Ta2Mo3 in I4/mmm, No. 139 was studied in r²SCAN, where its ρ0λ along c equals 9.139 10⁻¹⁶ Ω m². Within PBEsol, MgCu3In2 in P-3m1, No. 164 is found to have a ρ0λ along c of 10.35 10⁻¹⁶ Ω m². Within r²SCAN, Rh2Al3 in I4/mmm, No. 139 is found to have a ρ0λ along c of 28.90 10⁻¹⁶ Ω m². Within PBEsol, HfMo2CN2 in I4mm, No. 107 is found to have a ρ0λ along c of 100.4 10⁻¹⁶ Ω m². Within r²SCAN, CaAg2GeSi in I4mm, No. 107 is found to have a ρ0λ along c of 11.95 10⁻¹⁶ Ω m². ScAu3Al2 in P4/mmm was studied in r²SCAN (remark: doubtful), where its ρ0λ along c equals 13.65 10⁻¹⁶ Ω m². CaNiSiGe2 in I4mm, No. 107 (at the lattice parameters of CaPtSiGe2) was studied in PBEsol, where its ρ0λ along c equals 18.23 10⁻¹⁶ Ω m². Within r²SCAN, AlB2 in P6/mmm is found to have a ρ0λ along c of 6.816 10⁻¹⁶ Ω m².